Q: What does r²SCAN give for a neutral Zn vacancy (next to 3 Pd and 9 Zn) in PdZn5 [P-62m] (36-atom cell, Pd-rich)?
A: The formation energy is 0.65 eV.

Task: estimate the r²SCAN result for the (100) surface of HfVO4 [Pmmm] (7.7 Å film).
Answer: work function 4.33 eV

Task: estimate the r²SCAN result for neutral interstitial H in Zr8C4O3 [#12] (supercell of 30 atoms).
Answer: maximum change in position of a host atom 0.028 Å

Q: What does r²SCAN give for an Ag dopant on a Cu site (next to 6 Cu and 6 Ni) in Ru2Ni3Cu2 [#160] (25% Ag substitution)?
A: The mean density of states in a window of roughly ±0.4 eV centred on EF is 1.022 states/eV per atom, the spin polarization near EF is -37.64 % and the largest single-site spin moment (m_max) is 0.753 Bohr magnetons.

Task: estimate the r²SCAN+D3(BJ) result for neutral interstitial N in SrPd12 [#71] (supercell size: 26 atoms, chemical potential limit: Pd-rich) (remark: doubtful: it includes the strain energy of another functional's geometry).
Answer: formation energy 0.73 eV

Task: estimate the GGA-PBEsol result for a (100) slab of KGeF3 (thickness ≈ 14 Å, indices referred to the ordered cell).
Answer: lattice parameter a 5.588 Å, lattice parameter b 7.235 Å, average nearest-neighbor distance ⟨dNN⟩ 2.016 Å and vertical distance between the top and bottom atoms 11.71 Å

Task: estimate the WC result for the (010) facet of CaPtGa2 [#63] (10.1 Å thick layer).
Answer: work function 2.28 eV

Task: estimate the PET-MAD-S 1.6 (machine-learned potential) result for Cu4Cd2Si2Te7Se [#1].
Answer: bulk elastic modulus 50 GPa